* Si_3≡C• defect near the interface of SiO2 on the polar faces of 4H-SiC, 0.8 Å into the 4H-SiC from interface 2, the C face, (000-1), of 4H-SiC against SiO2, total charge 0, reaction: C• + H2 → C-H + H: r2SCAN + transition-state theory with a kT/h prefactor (remark: one path at one site in one model; the same calculation in HSE06 missed its lab check) log10(kf/s⁻¹) with zero-point energy correction at 125 °C 5.1, log10(kf/s⁻¹) with zero-point energy correction at 400 °C 8.6, zero-point-corrected log10 of the reverse reaction rate in s⁻¹ at 125 °C 7.9, zero-point-corrected log10 of the reverse reaction rate in s⁻¹ at 400 °C 10.2
* ordinary Si-Si bond near the interface between SiO2 and Si(001) (model 2), 1.9 Å into the Si from interface 1, total charge 0, reaction: Si-Si + H2O → Si-OH + H-Si: RPBE + transition-state theory with a kT/h prefactor (remark: one path at one site in one model; not checked against measurements) log10(kf/s⁻¹) with zero-point energy correction at 125 °C -6.1, log10(kf/s⁻¹) with zero-point energy correction at 400 °C 1.9, zero-point-corrected log10 of the reverse reaction rate in s⁻¹ at 125 °C -10.2, zero-point-corrected log10 of the reverse reaction rate in s⁻¹ at 400 °C -0.5